Calculated properties

MoCpCl2 adsorbed on Mo(110)
functional: rev-vdW-DF2
remark: some starts fell apart, so it may be short-lived
shortest bond from adsorbate Mo to surface Mo: 2.64 Å
shortest bond from adsorbate Cl to surface Mo: 2.58 Å
longest Mo-C bond length within the adsorbate: 2.36 Å
longest C-C bond length within the adsorbate: 1.44 Å
longest Mo-Cl bond length within the adsorbate: 2.86 Å